At the r2SCAN with HSE06's shift level, amorphous Sb40S45Te15 (remark: a learned potential made the glass; this method failed a lab check: Tauc gap, between like materials) shows a calculated E_Tauc of 1.23 eV.
At the r2SCAN with HSE06's shift level, melt-quenched amorphous hafnium aluminum barium oxide (Hf0.82Al0.12Ba0.06O1.88) (remark: a learned potential made the glass) shows a calculated E_Tauc of 5.52 eV and a refractive index at a wavelength of 633 nm of 2.041.
According to r2SCAN with HSE06's shift, amorphous Hf59Si15Ta14Ti12 oxide (remark: a learned potential made the glass) has a calculated E_Tauc of 4.65 eV and a refractive index at a wavelength of 633 nm of 2.033.
According to r2SCAN with HSE06's shift, amorphous Si57Al43 oxynitride with 52% N (remark: a learned potential made the glass) has a calculated E_Tauc of 5.14 eV and a refractive index at a wavelength of 633 nm of 1.845.
At the r2SCAN with HSE06's shift level, melt-quenched amorphous aluminum hafnium tantalum oxide (Hf/(Al+Hf+Ta) = 0.41, Ta/(Al+Hf+Ta) = 0.05) (remark: a learned potential made the glass) shows a calculated E_Tauc of 5.36 eV and a refractive index at a wavelength of 633 nm of 1.905.
At the r2SCAN with HSE06's shift level, amorphous Hf89Nb11 oxide (remark: a learned potential made the glass) shows a calculated E_Tauc of 4.46 eV and a refractive index at a wavelength of 633 nm of 2.135.
According to r2SCAN with HSE06's shift, melt-quenched amorphous hafnium silicon lanthanum oxide (Si/(Hf+Si+La) = 0.36, La/(Hf+Si+La) = 0.09) (remark: a learned potential made the glass) has a calculated E_Tauc of 5.83 eV and a refractive index at a wavelength of 633 nm of 1.859.
At the r2SCAN with HSE06's shift level, melt-quenched amorphous Se-Sb-Ge (38 at.% Sb and 5 at.% Ge, balance Se) (remark: a learned potential made the glass; this method failed a lab check: Tauc gap, between like materials) shows a calculated E_Tauc of 1.25 eV.
At the r2SCAN with HSE06's shift level, melt-quenched amorphous SiCaON (34.3 at.% Si, 5.1 at.% Ca, 34.6 at.% O and 26.1 at.% N) (remark: a learned potential made the glass) shows a calculated E_Tauc of 5.18 eV and a refractive index at a wavelength of 633 nm of 1.729.
At the r2SCAN with HSE06's shift level, melt-quenched amorphous bismuth tantalum oxide (Ta/(Bi+Ta) = 0.5) (remark: a learned potential made the glass) shows a calculated E_Tauc of 4.06 eV and a refractive index at a wavelength of 633 nm of 2.242.
At the r2SCAN with HSE06's shift level, amorphous Hf48Y20Al17La15 oxynitride with 50% N (remark: a learned potential made the glass) shows a calculated E_Tauc of 3.28 eV and a refractive index at a wavelength of 633 nm of 2.339.
According to r2SCAN with HSE06's shift, amorphous Hf55Zr34Sr11 oxide (remark: a learned potential made the glass) has a calculated E_Tauc of 5.22 eV and a refractive index at a wavelength of 633 nm of 2.096.
According to r2SCAN with HSE06's shift, melt-quenched amorphous hafnium zirconium lanthanum aluminum oxide (Zr/(Hf+Zr+La+Al) = 0.29, La/(Hf+Zr+La+Al) = 0.21, Al/(Hf+Zr+La+Al) = 0.12) (remark: a learned potential made the glass) has a calculated E_Tauc of 5.40 eV and a refractive index at a wavelength of 633 nm of 2.062.
At the r2SCAN with HSE06's shift level, melt-quenched amorphous tantalum gallium titanium niobium oxide (Ga/(Ta+Ga+Ti+Nb) = 0.19, Ti/(Ta+Ga+Ti+Nb) = 0.16, Nb/(Ta+Ga+Ti+Nb) = 0.07) (remark: a learned potential made the glass) shows a calculated E_Tauc of 4.44 eV and a refractive index at a wavelength of 633 nm of 2.134.
At the r2SCAN with HSE06's shift level, melt-quenched amorphous hafnium silicon oxide (Hf0.7Si0.3O2) (remark: a learned potential made the glass) shows a calculated E_Tauc of 5.67 eV and a refractive index at a wavelength of 633 nm of 1.915.
At the r2SCAN with HSE06's shift level, amorphous Sb35Ge13S36Se16 (remark: a learned potential made the glass; this method failed a lab check: Tauc gap, between like materials) shows a calculated E_Tauc of 1.11 eV.
At the r2SCAN with HSE06's shift level, melt-quenched amorphous zirconium lead lanthanum tellurium oxide (Zr/(Zr+Pb+La+Te) = 0.29, Pb/(Zr+Pb+La+Te) = 0.21, La/(Zr+Pb+La+Te) = 0.19) (remark: a learned potential made the glass) shows a calculated E_Tauc of 3.54 eV and a refractive index at a wavelength of 633 nm of 2.111.
At the r2SCAN with HSE06's shift level, melt-quenched amorphous tantalum zinc oxide (Ta0.82Zn0.18O2.23) (remark: a learned potential made the glass) shows a calculated E_Tauc of 4.70 eV and a refractive index at a wavelength of 633 nm of 2.093.
At the r2SCAN with HSE06's shift level, melt-quenched amorphous (Hf0.91Zr0.09)O2 (remark: a learned potential made the glass) shows a calculated E_Tauc of 5.38 eV and a refractive index at a wavelength of 633 nm of 2.105.
At the r2SCAN with HSE06's shift level, melt-quenched amorphous aluminum hafnium oxide (Al0.89Hf0.11O1.555) (remark: a learned potential made the glass) shows a calculated E_Tauc of 5.97 eV and a refractive index at a wavelength of 633 nm of 1.724.
At the r2SCAN with HSE06's shift level, melt-quenched amorphous aluminum barium hafnium oxide (Ba/(Al+Ba+Hf) = 0.17, Hf/(Al+Ba+Hf) = 0.14) (remark: a learned potential made the glass) shows a calculated E_Tauc of 5.78 eV and a refractive index at a wavelength of 633 nm of 1.727.
According to r2SCAN with HSE06's shift, melt-quenched amorphous Te-Se-Ge (15 at.% Se and 14 at.% Ge, balance Te) (remark: a learned potential made the glass; this method failed a lab check: Tauc gap, between like materials) has a calculated E_Tauc of 0.705 eV.
At the r2SCAN with HSE06's shift level, amorphous Ge15P12Se73 (remark: a learned potential made the glass; this method failed a lab check: Tauc gap, between like materials) shows a calculated E_Tauc of 1.57 eV.
According to r2SCAN with HSE06's shift, amorphous Al74Hf26 oxynitride with 23% N (remark: a learned potential made the glass) has a calculated E_Tauc of 4.53 eV and a refractive index at a wavelength of 633 nm of 1.936.